Computed values

formula & symmetry & system & theory & result \\
\hline
CdZn$_2$Te$_3$ & Cc & - & Boltzmann equation in r2SCAN+rVV10 & wave-like tunneling fraction of the lattice thermal conductivity at 300 K from the Boltzmann transport equation with r2SCAN 2.07 %; ratio of κ$_L$ in the most conductive direction to that in the least conductive at 300 K (Boltzmann transport, r²SCAN) 1.11; smallest eigenvalue of the κ$_L$ tensor at 300 K (r2SCAN-BTE) 5.49 W/(m K); mean relative phonon linewidth at 300 K (BTE, r2SCAN) 1.25 %; Tr(κ$_L$)/3 at 300 K from DFT (r2SCAN) and the Boltzmann transport equation 5.78 W/(m K) \\
CaMo2O4 & Fd-3m & - & r2SCAN+U & net magnetic moment μ 0.00 Bohr magnetons per atom \\
HfTe$_3$ & P2$_1$/m & - & r2SCAN+rVV10 & net magnetic moment μ 0.00 Bohr magnetons per atom \\
ScTi$_3$N$_4$ & Cmmm & - & anisotropic Eliashberg theory in PBEsol & anisotropic Eliashberg T$_c$ 5.3 K \\
B2 LiMg & Pm-3m & - & r2SCAN+rVV10 & modulus of rigidity (G) 18 GPa; Young's modulus 45 GPa \\
Ag$_2$InAlSe$_4$ & I-4 & - & derived from AMSET without the carriers' screening of phonons (r2SCAN's bands fitted to HSE06's, with spin-orbit coupling), and from the phonons' Boltzmann equation (r2SCAN) & maximum p-type thermoelectric figure of merit at 900 K (κ$_L$ scaled from 300 K) 1.727 \\
CaHfO3 & R3c & - & DFT (r2SCAN) & ρ$_{calc}$ 6.81 g/cm3; energy above the convex hull of competing phases 16 meV atom⁻¹; E$_{coh}$ 7.03 eV atom⁻¹ \\
ZnFeGe2O6 & C2/c & - & Boltzmann equation in r2SCAN+U & off-diagonal share of the phonon thermal conductivity at 300 K in an r2SCAN+U BTE calculation 9.28 %; mean fractional linewidth ⟨Γ/ω⟩ at T = 300 K from the r2SCAN+U phonon Boltzmann equation 2.10 % \\
Fe$_3$Ni$_{13}$ & P-6m2 & (10-10) face & DFT (r2SCAN) & E$_{surf}$ 2.32 J m⁻² \\
TlSbP$_2$Se$_6$ & P2$_1$ & - & HSE06, with r2SCAN's spin-orbit correction & calculated photodiode band gap 1.97 eV \\
Ag$_2$CuFeO$_4$ & P2/m & gap: HSE06, wavelength: 248, period: 100, width: 30, height: 180 & Meep, on r2SCAN+U with the gap of HSE06 & ER of the wire-grid polarizer (WGP) at 248 nm 64.4 dB; transmission of the wire grid at 248 nm 35 % \\
K$_2$BaSnTe$_4$ & I-42m & - & r2SCAN+rVV10 & net magnetic moment μ 0.00 Bohr magnetons per atom \\